Calculated properties

AsNbO4 (space group No. 2)
functional: DFT-LDA
remark: doubtful
electron effective mass: 1.67 mₑ

Au3PS3 (space group No. 161)
functional: DFT (PBEsol)
remark: doubtful
electron effective mass: 0.33 mₑ

AlNbC2 (space group No. 186), on the lattice of GaNbC2
functional: DFT (PBEsol)
electron effective mass: 0.35 mₑ

Ca2AuN (space group No. 225), at 7.5 GPa
functional: LAK
electron effective mass: 0.18 mₑ

Zr3PtS8 (space group R-3m), -3% biaxial strain in the (11-20) plane, other dimensions held
functional: r2SCAN meta-GGA
remark: doubtful
electron effective mass: 0.42 mₑ

ScGe2SbTe5 (space group P3m1)
functional: DFT-LDA
remark: doubtful: the gap is so narrow that the bands may be inverted
electron effective mass: 0.19 mₑ

Mg7ZnO8 (space group P2/m), +2.4% shear strain between [100] and [010]
functional: DFT (PBEsol)
electron effective mass: 0.34 mₑ

ordered Sn0.25Ge0.75Se0.5Te0.5 (space group No. 6)
functional: DFT (PBEsol)
electron effective mass: 0.24 mₑ